Computed values

FeCo6Ni2 (space group Immm), (110) surface, 9.3 Å film | EAM (force field) | surface energy 2.3 J/m2
AlAuTi(110) (space group I4mm, tetragonal), t_film = 4.1 Å | AM05 | theoretical bandgap energy 0.0 eV
Bi2In3Sr2(110) (space group C2/m, monoclinic), t_film = 9.5 Å | rVV10 | theoretical bandgap energy 0.0 eV
Al4AgPt3Sr2 (space group P-4m2, tetragonal), La-on-Sr substitution (LaSr), site fraction 1/8 | WC | density of electronic states g(E) within roughly 0.4 eV on either side of the Fermi level 0.562 states/eV per atom
AlAg2 (space group P2_1/m, monoclinic) | DFT (PBEsol) | cell volume per atom 16 Å^3/atom
Hf3N (space group R-3c), (11-20) surface, 11.0 Å film | HSE06 hybrid DFT | theoretical bandgap energy 0.0 eV
ordered Sr0.5Ca0.5Co2B2 (space group F222, orthorhombic) | MACE-MPA-0 (machine-learned potential) | enthalpy of formation -0.3 eV per atom
Sc2TaNbO8 (space group P2) | DFT (PBEsol) | average ε∞ 5.314 | direction-averaged n(0) 2.305
Ga5N2P2Sb(11-20) (space group R3m, rhombohedral), t_film = 7.3 Å | r2SCAN+SOC | electron affinity χ 4.3 eV
GaCdSbTe(11-20) (space group R3m, rhombohedral), t_film = 4.4 Å | r2SCAN+D3(BJ) (remark: doubtful: it includes the strain energy of another functional's geometry) | surface energy 0.4 J/m2
AlCr5(101) (space group P4/mmm, tetragonal), t_film = 8.2 Å | BLYP (remark: doubtful) | net magnetic moment μ 1.0 μ_B/atom
ordered SrPtSi0.5Ge2.5 (space group Amm2, orthorhombic) | MACE-MPA-0 (machine-learned potential) | enthalpy of formation -0.6 eV per atom